Computed values

BeAs2 (C2/c, #15) by mBEEF -> formation energy per atom -0.3 eV atom⁻¹
Cd2OTe (I-42d, #122) by SevenNet-l3i5 (machine-learned potential) -> formation energy per atom -0.7 eV atom⁻¹
ZrHgS2 (R-3m) by SG4 (remark: doubtful: it includes the strain energy of another functional's geometry) -> formation energy per atom -1.1 eV atom⁻¹
β-B3Si by r2SCAN meta-GGA -> formation energy per atom 0.0 eV atom⁻¹
Sr4Ni4Sn2SiGe5 (Cm, #8) by DFT (PBEsol) -> formation energy per atom -0.5 eV atom⁻¹
Ti6AlInO2 (Amm2, #38) by SCAN+rVV10 (remark: doubtful: it includes the strain energy of another functional's geometry) -> formation energy per atom -1.4 eV atom⁻¹
MnCr3Ga2 (Amm2, #38) by TPSS (remark: doubtful: it includes the strain energy of another functional's geometry) -> formation energy per atom -0.1 eV atom⁻¹
HfTi2Sb (Cmcm, #63) by HSE06 hybrid DFT (remark: doubtful: it includes the strain energy of another functional's geometry) -> formation energy per atom -0.5 eV atom⁻¹
Ga4SiGeSe2 (I-4, #82) by DFT (PBEsol) -> formation energy per atom -0.2 eV atom⁻¹
BeZnGe2N4 (Ama2) by SCAN (remark: doubtful: it includes the strain energy of another functional's geometry) -> formation energy per atom -0.4 eV atom⁻¹
Ru3Ir (P6_3/mmc, #194) by PET-OMat-S (machine-learned potential) -> formation energy per atom 0.0 eV atom⁻¹
Y6CoBr10 (P-1, #2) by r2SCAN meta-GGA -> formation energy per atom -1.9 eV atom⁻¹
MnZn4Ga8 (Immm, #71) by DFT (PBEsol) -> formation energy per atom 0.0 eV atom⁻¹
trilithium tantalate (Pmn2_1, #31) by DFT-LDA (remark: doubtful: it includes the strain energy of another functional's geometry) -> formation energy per atom -2.7 eV atom⁻¹
Al6As5Se (C2/m, #12) by HSE06 hybrid DFT -> formation energy per atom -0.4 eV atom⁻¹
tricalcium dinitride (P-3m1, #164) by WC (remark: doubtful: it includes the strain energy of another functional's geometry) -> formation energy per atom -1.1 eV atom⁻¹; vs experimental value: Ca3N2 (Ia-3): formation enthalpy -103.2 kcal/mol
Cd3S2Se (C2/c) by WC (remark: doubtful: it includes the strain energy of another functional's geometry) -> formation energy per atom -0.5 eV atom⁻¹
Ba4SbTe2Br (I4/mmm, #139) by DFT (PBEsol) -> formation energy per atom -1.7 eV atom⁻¹
KAg3ZrSe3S (R3m, #160) by MS-PBEl -> formation energy per atom -0.8 eV atom⁻¹
FeCuPt3Pd4 (Fmm2, #42) by DFT (PBEsol) -> formation energy per atom -0.1 eV atom⁻¹
CsZnAs (C2/m) by DFT (PBEsol) -> formation energy per atom -0.4 eV atom⁻¹
Co6Ni5 (P-1, #2) by DFT (PBEsol) -> formation energy per atom 0.0 eV atom⁻¹
Ba3TaTi2O9 (P-3m1) by DFT (PBEsol) -> formation energy per atom -3.2 eV atom⁻¹
La6CN2 (P-1) by HSE06 hybrid DFT (remark: doubtful: it includes the strain energy of another functional's geometry) -> formation energy per atom -0.7 eV atom⁻¹
Rh5Ge2Si (Pbam) by r2SCAN meta-GGA -> formation energy per atom -0.6 eV atom⁻¹
Ca3HfZr2N6 (C2/m, #12) by vdW-DF3-opt2 (remark: doubtful: it includes the strain energy of another functional's geometry) -> formation energy per atom -1.8 eV atom⁻¹
Ba2Ag2Cu2SeS3 (Cm, #8) by DFT (PBEsol) -> formation energy per atom -0.9 eV atom⁻¹
Cu4Mg2SiGeSe8 (Amm2) by SCAN (remark: doubtful: it includes the strain energy of another functional's geometry) -> formation energy per atom -0.6 eV atom⁻¹
PtNi3Al6 (P3m1, #156) by DFT (PBEsol) -> formation energy per atom -0.7 eV atom⁻¹
Rb2KRhCl6 (P-3m1, #164) by r2SCAN meta-GGA -> formation energy per atom -1.7 eV atom⁻¹
Ti2Sn2SSe7 (Cm, #8) by DFT-LDA (remark: doubtful: it includes the strain energy of another functional's geometry) -> formation energy per atom -0.7 eV atom⁻¹
TaCoTe5 (Cmcm, #63), 2D form, 1 layer thick by rVV10 -> formation energy per atom 0.0 eV atom⁻¹